Ti2GeC MAX phase in P63/mmc, (0001) surface by r2SCAN → surface energy 2.63 J/m2
Sb14Te13Se8 (0001) in R-3 by r2SCAN+rVV10 → surface energy 0.16 J/m2
lanthanum palladium tin antimonide La16Pd15SnSb32 in I-42m, (101) surface by r2SCAN+rVV10 → surface energy 0.96 J/m2
intermetallic Ce2Cu2Zn (111) in C2/m by r2SCAN → surface energy 1.13 J/m2
hafnium titanium nitride HfTi4N6 in Cmcm, (130) surface by r2SCAN → surface energy 1.66 J/m2
murdochite-type Ni6MnO8 in Fm-3m, (311) surface by r2SCAN+U (remark: may be polar) → surface energy 1.87 J/m2
niobium zinc silicide Nb4ZnSi in P4/mcc, (332) surface by r2SCAN → surface energy 2.45 J/m2
intermetallic Y5Sn4 (010) in Cmce by r2SCAN → surface energy 1.11 J/m2
MnPt8 in I4/mmm, (301) surface by r2SCAN → surface energy 1.72 J/m2
intermetallic LaAl11 (210) in I41/amd by r2SCAN → surface energy 0.92 J/m2
magnesium monoxide (100) in Fm-3m by r2SCAN+U+rVV10 → surface energy 1.27 J/m2 [measured: surface energy = 1.2 J/m² ((100) face, fracture energy, fracture experiments)]
hafnium osmium antimonide HfOsSb in F-43m, (331) surface by r2SCAN → surface energy 1.58 J/m2
TiV2Mo3B4 in Amm2, (113) surface by r2SCAN → surface energy 3.42 J/m2
iridium germanide IrGe4 in P3121, (10-11) surface, terminated at a different atomic plane by r2SCAN → surface energy 0.97 J/m2
intermetallic Na6PdPb2 (01-12) in R-3m by r2SCAN → surface energy 0.36 J/m2
Ga7WSi8O28 (11-1) in P1 by r2SCAN (remark: may be polar) → surface energy 1.04 J/m2
ZrTe2S (100) in P21/m by rev-vdW-DF2 → surface energy 0.22 J/m2
rutile germanium(IV) oxide (301) by r2SCAN+rVV10 → surface energy 1.74 J/m2
alpha-trisilicon tetranitride (11-20) by r2SCAN (remark: may be polar) → surface energy 2.71 J/m2 [measured: Si3N4 (phase not stated): mean surface energy = 1.8 J/m² (clean powder surface)]
thallium pentaphosphide (010) in Pmc21 by r2SCAN → surface energy 0.09 J/m2
neodymium yttrium chromium oxide Nd8YCr7O24 in P-1, (20-3) surface by r2SCAN+U → surface energy 1.50 J/m2
DyPdCu4 in F-43m, (211) surface by r2SCAN → surface energy 1.62 J/m2
Ti2Ga5 in P4/mbm, (201) surface by r2SCAN → surface energy 1.47 J/m2
ordered Ta2.5Nb0.5C2 (001) in C2/m by PBEsol → surface energy 3.22 J/m2
AcIr3Ga2 in P6/mmm, (11-21) surface by r2SCAN → surface energy 1.56 J/m2
strontium gold arsenide SrAu2As4 in Fddd, (013) surface by r2SCAN → surface energy 0.52 J/m2
hafnium indium nitride Hf3InN in Cmcm, (001) surface by PBEsol → surface energy 1.94 J/m2
Zr3TiMo8O32 in C2, (11-1) surface by r2SCAN → surface energy 0.64 J/m2
SbSeI in Pnma, (201) surface by r2SCAN+rVV10 → surface energy 0.22 J/m2
calcium bismuth oxide Ca2Bi2O5 in P-1, (001) surface by r2SCAN → surface energy 0.61 J/m2
K2NaBP2 (10-1) in C2/m by r2SCAN → surface energy 0.33 J/m2
intermetallic MnFe14Al (001) in Cmmm by r2SCAN → surface energy 2.22 J/m2